Computed values

Task: estimate the HSE06 with spin–orbit coupling result for hole-type charge carriers in CO<sub>8</sub>Rb<sub>3</sub>V (Cm, #8) (remark: The holes are so heavy that they may hop rather than move in bands, which the calculation assumes).
Answer: S (300 K, doping 1e+18 cm⁻³) 781 μV K⁻¹, S (300 K, doping 1e+19 cm⁻³) 583 μV K⁻¹, S (300 K, doping 1e+20 cm⁻³) 384 μV K⁻¹ and S (300 K, doping 1e+21 cm⁻³) 179 μV K⁻¹

Task: estimate the HSE06 with spin–orbit coupling result for electrons in BiAlAsO6 (P-31c).
Answer: S (300 K, doping 1e+18 cm⁻³) 4 μV K⁻¹, S (300 K, doping 1e+19 cm⁻³) 4 μV K⁻¹, S (300 K, doping 1e+20 cm⁻³) -1 μV K⁻¹ and S (300 K, doping 1e+21 cm⁻³) -33 μV K⁻¹

Q: What does r2SCAN with spin–orbit coupling give for holes in Pb2PdBr6 (P21/c) (remark: The undoped crystal's own electrons and holes change the coefficient by 10 μV/K or more up to 10¹⁸ per cm³ at 900 K, and the second set's often at heavier doping and lower temperature too. Those values hang on the gap, and on giving electrons and holes the same relaxation time. r2SCAN usually makes a gap too narrow. HSE06 gives these bands a gap of 2.34 eV)?
A: The S (300 K, doping 1e+18 cm⁻³) is 701 μV K⁻¹, the S (300 K, doping 1e+19 cm⁻³) is 502 μV K⁻¹, the S (300 K, doping 1e+20 cm⁻³) is 303 μV K⁻¹ and the S (300 K, doping 1e+21 cm⁻³) is 100 μV K⁻¹.

Q: What does HSE06 with spin–orbit coupling give for electrons in SrSnTe2 (P4/mmm)?
A: The S (300 K, doping 1e+18 cm⁻³) is -266 μV K⁻¹, the S (300 K, doping 1e+19 cm⁻³) is -117 μV K⁻¹ and the S (300 K, doping 1e+20 cm⁻³) is -62 μV K⁻¹.

Q: What does HSE06 with spin–orbit coupling give for electrons in Rb3Cd2Cl7 (I4/mmm)?
A: The S (300 K, doping 1e+18 cm⁻³) is -410 μV K⁻¹, the S (300 K, doping 1e+19 cm⁻³) is -220 μV K⁻¹ and the S (300 K, doping 1e+20 cm⁻³) is -71 μV K⁻¹.

Task: estimate the HSE06 with spin–orbit coupling result for hole-type charge carriers in AgIn<sub>3</sub>Sb<sub>2</sub>Te<sub>2</sub> (P-4m2, #115).
Answer: S (300 K, doping 1e+18 cm⁻³) 406 μV K⁻¹, S (300 K, doping 1e+19 cm⁻³) 222 μV K⁻¹, S (300 K, doping 1e+20 cm⁻³) 84 μV K⁻¹ and S (300 K, doping 1e+21 cm⁻³) 21 μV K⁻¹

Task: estimate the r2SCAN with spin–orbit coupling result for hole-type charge carriers in sodium copper titanium sulfide NaCuTiS<sub>3</sub> (Pnma, #62) (remark: The undoped crystal's own electrons and holes change the coefficient by 10 μV/K or more up to 10¹⁸ per cm³ at 300 K, up to 10²⁰ at 600 K and up to 10²⁰ at 900 K, and the second set's often at heavier doping and lower temperature too. Those values hang on the gap, and on giving electrons and holes the same relaxation time. r2SCAN usually makes a gap too narrow. HSE06 gives these bands a gap of 0.96 eV).
Answer: S (300 K, doping 1e+18 cm⁻³) 438 μV K⁻¹, S (300 K, doping 1e+19 cm⁻³) 382 μV K⁻¹, S (300 K, doping 1e+20 cm⁻³) 190 μV K⁻¹ and S (300 K, doping 1e+21 cm⁻³) 31 μV K⁻¹

Task: estimate the r2SCAN with spin–orbit coupling result for conduction-band electrons in cubic dipotassium hexabromoplatinate (remark: The undoped crystal's own electrons and holes change the coefficient by 10 μV/K or more up to 10¹⁸ per cm³ at 900 K, and the second set's often at heavier doping and lower temperature too. Those values hang on the gap, and on giving electrons and holes the same relaxation time. r2SCAN usually makes a gap too narrow. HSE06 gives these bands a gap of 1.94 eV).
Answer: S (300 K, doping 1e+18 cm⁻³) -488 μV K⁻¹, S (300 K, doping 1e+19 cm⁻³) -293 μV K⁻¹, S (300 K, doping 1e+20 cm⁻³) -120 μV K⁻¹ and S (300 K, doping 1e+21 cm⁻³) -31 μV K⁻¹